DFT results

crystal & space group & method & remark & result \\
\hline
Sc$_{2}$AuIn & No. 123 & PBEsol & - & volume 20.4 Å³ per atom \\
MgMn$_{2}$Cl$_{6}$ & No. 12 & rVV10 & not the ground state & bulk modulus 26 GPa \\